First-principles data

r2SCAN predicts that the 99Ru Mössbauer spectrum of RuIr2Te6 in C2/m has an isomer shift (IS) at the Ru site relative to Ru metal of -0.56 mm/s, an electric quadrupole interaction parameter eQV_zz for ruthenium of -0.27 mm/s, a V_zz(Ru) of -3.47 ×10²¹ V/m² and a η_Q(Ru) of 0.22. r2SCAN predicts that the 99Ru Mössbauer spectrum of CrNi4Ru in C2/m has an isomer shift (IS) at the Ru site relative to Ru metal of 0.09 mm/s, an electric quadrupole interaction parameter eQV_zz for ruthenium of -0.18 mm/s, a V_zz(Ru) of -2.26 ×10²¹ V/m² and a η_Q(Ru) of 0.73.